## protolytic equilibrium [MoOF(OH)2(H2O)2] ⇌ [MoOF(OH)3(H2O)]⁻ + H⁺ in aqueous medium
ωB97M-V/SMD//B3LYP-D4 with no outer waters and a literature proton hydration energy results
remark: this method missed its lab check; the method's mean absolute error on like measurements is 4.1 log units
pKa at 25 °C: 2.1
standard Gibbs energy of reaction at 25 °C: 12.1 kJ/mol

## protolytic equilibrium [Au(C2H3O2)(H2O)] ⇌ [Au(C2H3O2)(OH)]⁻ + H⁺ in aqueous medium, ligand, in any protonation state: acetate
ωB97M-V/SMD//B3LYP-D4 with 12 explicit outer waters plus a DLPNO-CCSD(T) correction found without them results
remark: the same calculation in ωB97M-V/SMD missed its lab check; the method's mean absolute error on like measurements is 1.9 log units
pKa at 25 °C: 7.0

## acid–base equilibrium [Ti(C6H5O2)(OH)(H2O)4]²⁺ ⇌ H⁺ + [Ti(C6H4O2)(OH)(H2O)4]⁺ in aqueous medium, ligand, in any protonation state: catecholate
ωB97M-V/C-PCM//B3LYP-D4 with no outer waters and a literature proton hydration energy results
remark: the same calculation in ωB97M-V/SMD missed its lab check
pKa at 25 °C: -11.4

## protolytic equilibrium [Ba(C4H4O6)(H2O)6] ⇌ [Ba(C4H4O6)(OH)(H2O)5]⁻ + H⁺ in aqueous medium, ligand, in any protonation state: L-tartrate
PBE0-D3(BJ)/SMD//B3LYP-D4 with 12 explicit outer waters results
remark: the same calculation in ωB97M-V/SMD missed its lab check; the method's mean absolute error on like measurements is 2.2 log units
pKa at 25 °C: 16.0

## [Au(C6H5N3)(H2O)3]3+ = [Au(C6H5N3)(OH)(H2O)2]2+ + H+ (aqueous), ligand, in any protonation state: benzotriazole
PBE0-D3(BJ)/SMD//B3LYP-D4 with 12 explicit outer waters results
remark: the same calculation in ωB97M-V/SMD missed its lab check; the method's mean absolute error on like measurements is 2.2 log units
pKa at 25 °C: -4.4

## protolytic equilibrium [Mn(C6H4O2)(H2O)4] ⇌ H⁺ + [Mn(C6H4O2)(OH)(H2O)2]⁻ + H2O in aqueous medium, ligand, in any protonation state: catecholate
LC-ωPBE-D3(BJ)/SMD//B3LYP-D4 with no outer waters and a literature proton hydration energy results
remark: the same calculation in ωB97M-V/SMD missed its lab check; the method's mean absolute error on like measurements is 4.1 log units
pKa at 25 °C: 13.4

## H⁺ release from aqueous [Ru(C2HO4)(H2O)5]⁺ with elimination of H2O to form dissolved [Ru(C2O4)(H2O)4], ligand, in any protonation state: oxalate
PBE0-D3(BJ)/SMD//B3LYP-D4 with no outer waters and a literature proton hydration energy results
remark: the same calculation in ωB97M-V/SMD missed its lab check; the method's mean absolute error on like measurements is 4.1 log units
pKa at 25 °C: 0.0

## dissociation of [Ru(SO4)2(H2O)4]⁻ into [Ru(SO4)2(OH)(H2O)3]²⁻ and H⁺ in water, ligand, in any protonation state: sulfate
ωB97M-V/SMD//B3LYP-D4 with no outer waters and a literature proton hydration energy results
remark: this method missed its lab check; the method's mean absolute error on like measurements is 4.1 log units
pKa at 25 °C: 1.8
standard Gibbs energy of reaction at 25 °C: 10.5 kJ/mol

## the aqueous equilibrium [Au(C3H3O4)(H2O)3]²⁺ ⇌ [Au(C3H3O4)(OH)(H2O)2]⁺ + H⁺, ligand, in any protonation state: malonate
DLPNO-CCSD(T)/CBS//B3LYP-D4 plus ωB97M-V/SMD solvation with no outer waters and a literature proton hydration energy results
remark: the same calculation in ωB97M-V/SMD missed its lab check; the method's mean absolute error on like measurements is 4.4 log units
pKa at 25 °C: -13.0

## the aqueous equilibrium [Bi(C2H3O2)(H2O)6]²⁺ ⇌ [Bi(C2H3O2)(OH)(H2O)4]⁺ + H2O + H⁺, ligand, in any protonation state: acetate
LC-ωPBE-D3(BJ)/SMD//B3LYP-D4 with no outer waters and a literature proton hydration energy results
remark: the same calculation in ωB97M-V/SMD missed its lab check; the method's mean absolute error on like measurements is 4.1 log units
pKa at 25 °C: 0.7

## [As(C2H4NO2)(OH)2](aq) + H2O ⇌ [As(C2H4NO2)(OH)3]⁻(aq) + H⁺(aq), ligand, in any protonation state: glycinate
r2SCAN-D4/SMD//B3LYP-D4 with no outer waters and a literature proton hydration energy results
remark: the same calculation in ωB97M-V/SMD missed its lab check; the method's mean absolute error on like measurements is 4.0 log units
pKa at 25 °C: 8.6

## protolytic equilibrium [Zr(H3SiO4)2(OH)2(H2O)3] ⇌ H⁺ + [Zr(H3SiO4)2(OH)3(H2O)]⁻ + H2O in aqueous medium, ligand, in any protonation state: silicate
PBE0-D3(BJ)/SMD//B3LYP-D4 with no outer waters and a literature proton hydration energy results
remark: the same calculation in ωB97M-V/SMD missed its lab check; the method's mean absolute error on like measurements is 4.1 log units
pKa at 25 °C: 5.1

## protolytic equilibrium [Pd(C3H2O4)(H2O)2] ⇌ [Pd(C3H2O4)(OH)(H2O)]⁻ + H⁺ in aqueous medium, ligand, in any protonation state: malonate
ωB97M-V/C-PCM//B3LYP-D4 with no outer waters and a literature proton hydration energy results
remark: the same calculation in ωB97M-V/SMD missed its lab check
pKa at 25 °C: 3.8

## aqueous equilibrium [Ca(C6H5O2)(H2O)5]⁺ + H2O ⇌ [Ca(C6H4O2)(H2O)6] + H⁺, ligand, in any protonation state: catecholate
r2SCAN-D4/SMD//B3LYP-D4 with no outer waters and a literature proton hydration energy results
remark: the same calculation in ωB97M-V/SMD missed its lab check; the method's mean absolute error on like measurements is 4.0 log units
pKa at 25 °C: 11.8

## protolytic equilibrium [Pb(C4H4O6)(H2O)] ⇌ [Pb(C4H3O6)(H2O)]⁻ + H⁺ in aqueous medium, ligand, in any protonation state: L-tartrate
PBE0-D3(BJ)/SMD//B3LYP-D4 with no outer waters and a literature proton hydration energy results
remark: the same calculation in ωB97M-V/SMD missed its lab check; the method's mean absolute error on like measurements is 4.1 log units
pKa at 25 °C: 9.4

## protolytic equilibrium [Ge(C2H3O2)(C2H4O2)(OH)3] ⇌ [Ge(C2H3O2)2(OH)3]⁻ + H⁺ in aqueous medium, ligand, in any protonation state: acetate
r2SCAN-D4/SMD//B3LYP-D4 with no outer waters and a literature proton hydration energy results
remark: the same calculation in ωB97M-V/SMD missed its lab check; the method's mean absolute error on like measurements is 4.0 log units
pKa at 25 °C: 1.9